Computed values

Task: estimate the transition-state theory with Eckart tunneling on ωB97M-V//ωB97X-D3(BJ) (ωB97X-V for some structures) result for the silyl-transfer reaction MoF5 + SiHCl3 → Mo(SiCl3)F4 + HF in the gas phase (remark: not checked against measurements).
Answer: log₁₀ reaction probability per collision (100 °C, high-pressure limit) -27.3, log₁₀ reaction probability per collision (200 °C, high-pressure limit) -22.8, log₁₀ reaction probability per collision (300 °C, high-pressure limit) -19.9 and log₁₀ reaction probability per collision (400 °C, high-pressure limit) -17.8

Task: estimate the transition-state theory with Eckart tunneling on ωB97M-V//ωB97X-D3(BJ) result for the gas-phase protolysis NiCp2 + PH3 → Ni(PH2)Cp + CpH (remark: this method missed its lab check on rates).
Answer: log₁₀ reaction probability per collision (100 °C, high-pressure limit) -22.4, log₁₀ reaction probability per collision (200 °C, high-pressure limit) -18.4, log₁₀ reaction probability per collision (300 °C, high-pressure limit) -15.8 and log₁₀ reaction probability per collision (400 °C, high-pressure limit) -13.9